Calculated properties

formula; space group; case; theory; remark; result
Nb₄B₂SnAs; P-6m2, No. 187; -; HISS; -; density of electronic states g(E) within roughly 0.2 eV on either side of the Fermi level 0.298 states/eV per atom
Al₃AsSb₂; P3m1, No. 156; at 2 GPa; r²SCAN; -; volume change -3.036 %
Ag2ZnSnS3Te; Cm; -; PBEsol; without LO-TO splitting; highest optical phonon frequency at Γ 320 1/cm
Sc₂Co₃Pt; R-3m, No. 166; -; SevenNet-l3i5 (machine-learned potential); -; bulk modulus B0 152 GPa